Computed values

BaV2HfO6 (P4/mmm, no. 123) / HSE06 / maximum local spin moment: 1.813 Bohr magnetons
KNaMnH6 (F-43m, no. 216) / rSCAN / maximum local spin moment: 3.046 Bohr magnetons
CaTiCl5 (C2/c, no. 15) / PBEsol / maximum local spin moment: 0.819 Bohr magnetons
CoPt3 (P4/nmm, no. 129) / r2SCAN+rVV10 (remark: doubtful) / maximum local spin moment: 2.056 Bohr magnetons [expt.: CoPt3 (Cu3Au type, Pm-3m): ordered moment = 1.64 μB (for Co, atomically ordered)]